L12 Ag3Au (Pm-3m) / SevenNet-l3i5 (machine-learned potential) / arithmetic mean of the Voigt and Reuss shear moduli: 21.93 GPa / Young's modulus E in the Hill approximation: 61.49 GPa / elastic stiffness constant C11: 125.2 GPa / elastic stiffness constant C12: 94.58 GPa / elastic stiffness constant C44: 27.91 GPa / VRH Poisson's ratio: 0.402
tetragonal Mo₂SiN (P4/mmm, No. 123) / PET-OMat-S (machine-learned potential) / arithmetic mean of the Voigt and Reuss shear moduli: 43.75 GPa / Young's modulus E in the Hill approximation: 122.7 GPa / elastic stiffness constant C11: 283.9 GPa / elastic stiffness constant C12: 278.0 GPa / elastic stiffness constant C13: 86.52 GPa / elastic stiffness constant C33: 421.4 GPa
2H-CuAlO2 (P63/mmc) / MACE-MPA-0 (machine-learned potential) / arithmetic mean of the Voigt and Reuss shear moduli: 73.94 GPa / Young's modulus E in the Hill approximation: 193.4 GPa / elastic stiffness constant C11: 277.8 GPa / elastic stiffness constant C12: 86.47 GPa / elastic stiffness constant C13: 85.52 GPa / elastic stiffness constant C33: 484.5 GPa
stannite-type CZGS, using the Cu₂ZnSnS₄ cell parameters / PET-MAD-S 1.6 (machine-learned potential) / arithmetic mean of the Voigt and Reuss shear moduli: 33.07 GPa / Young's modulus E in the Hill approximation: 83.07 GPa / elastic stiffness constant C11: 83.79 GPa / elastic stiffness constant C12: 44.24 GPa / elastic stiffness constant C13: 42.30 GPa / elastic stiffness constant C33: 85.13 GPa
rhombohedral YAgOTe (R3m, No. 160) / SevenNet-0 (machine-learned potential) / arithmetic mean of the Voigt and Reuss shear moduli: 7.14 GPa / Young's modulus E in the Hill approximation: 20.30 GPa / elastic stiffness constant C11: 47.22 GPa / elastic stiffness constant C12: 37.21 GPa / elastic stiffness constant C13: 44.95 GPa / elastic stiffness constant C33: 60.19 GPa
Hg2Cd2S3Se (P3m1) / PBE+D3 / arithmetic mean of the Voigt and Reuss shear moduli: 13.69 GPa / Young's modulus E in the Hill approximation: 37.87 GPa / elastic stiffness constant C11: 74.05 GPa / elastic stiffness constant C12: 48.29 GPa / elastic stiffness constant C13: 39.34 GPa / elastic stiffness constant C33: 83.26 GPa
trigonal Sn₆O (P3̄1m, No. 162) / GFN1-xTB (tight binding) / arithmetic mean of the Voigt and Reuss shear moduli: 29.71 GPa / Young's modulus E in the Hill approximation: 84.63 GPa / elastic stiffness constant C11: 260.2 GPa / elastic stiffness constant C12: 151.1 GPa / elastic stiffness constant C13: 145.6 GPa / elastic stiffness constant C33: 267.1 GPa
hexagonal Fe₂CoPd (P6̄m2, No. 187) / EAM (force field) / arithmetic mean of the Voigt and Reuss shear moduli: 43.90 GPa / Young's modulus E in the Hill approximation: 120.3 GPa / elastic stiffness constant C11: 221.9 GPa / elastic stiffness constant C12: 152.1 GPa / elastic stiffness constant C13: 99.06 GPa / elastic stiffness constant C33: 250.1 GPa